Calculated properties

compound & space group & system & theory & remark & result \\
\hline
silicon-I & - & interstitial Co atom neighboring Ge on a lattice site & DFT (r2SCAN) & at or just beyond a band edge in HSE06 & (+1/0) thermodynamic transition level above the valence band edge 0.55 eV \\
arsenic triselenide & P$\bar{3}$m1, no. 164 & (0001) facet, terminated by Se over As & r2SCAN+rVV10 & - & cleavage energy per unit area 20.6 meV/Å^2; isotropic part of the surface stress tensor (positive for tension) 0.1 N/m \\
CuAu-ordered Ga2AsP & P-4m2 & (112) surface, ending in Ga2AsP over Ga2AsP, from the bulk band edges & DFT (r2SCAN) & - & E$_{vac}$ − E$_{VBM}$ 5.28 eV \\
GaAs & - & Pt migration by the interstitial mechanism, zinc-blende, charge 0 & hybrid DFT (HSE06) & - & 3D migration barrier 0.53 eV \\
NZP-type rubidium zirconium phosphate & - & O-site N, 36f lattice site located at 0.05, 0.21, 0.2 & r2SCAN with HSE06 band edges & - & (+1/0) thermodynamic transition level above the valence band edge 1.63 eV; (+1/0) thermodynamic transition level below the conduction band edge 4.70 eV; (0/−1) thermodynamic transition level above the valence band edge 2.61 eV; (0/−1) thermodynamic transition level below the conduction band edge 3.72 eV \\
SrP$_{2}$ & P2$_{1}$/c, no. 14 & - & DFT (r2SCAN) & - & E$_{form}$ -0.95 eV per atom \\
NaDyNiWO$_{6}$ & P2$_{1}$, no. 4 & (100) facet, terminated by O over O, O and Dy & r2SCAN+U & 4f levels left out & computed E$_{g}$(surface) 2.50 eV \\
wurtzite-stannite Cu2HgGeS4 & Pmn21 & Hg vacancy, in the growth that favours it most & r2SCAN with HSE06 band edges & further charges may be stable & ΔE$_{f}$(q = 0) with the Fermi energy at the VBM 2.06 eV; ΔE$_{f}$(q = -1) with the Fermi energy at the VBM 2.11 eV; ΔE$_{f}$(q = -2) with the Fermi energy at the VBM 2.31 eV \\